DFT results

formula, symmetry, system, functional, remark, surface energy γ [J/m²]
CoCrSi₂, P2₁, "(0 0 1) face, thickness t = 9.1 Å", DFT (PBE), -, 2.1
NiAl3, R-3m, "(11-20) surface, 8.4 Å film", vdW-DF-cx, doubtful: it includes the strain energy of another functional's geometry, 1.6
AlB2P2Sb, P3m1, "(11-20) surface, 7.2 Å film", DFT (PBE), -, 0.7
CeB₆, Pm3̄m, "(1 1 1) face, thickness t = 4.7 Å", r2SCAN meta-GGA, doubtful: it includes the strain energy of another functional's geometry, 1.6
MgSnN₂, P3m1, "(112̄0) face, thickness t = 3.5 Å", SevenNet-0+D3(BJ) (machine-learned potential), -, 1.4
rock-salt LiCl, -, "(1 1 0) face, thickness t = 16.1 Å", SevenNet-l3i5 (machine-learned potential), -, 0.3
NbMo, Cmmm, "(0 1 0) face, thickness t = 11.5 Å", DFT (PBE), -, 2.5
HfGeO₄, Cmmm, "(1 0 0) face, thickness t = 6.6 Å", r2SCAN meta-GGA, -, 0.9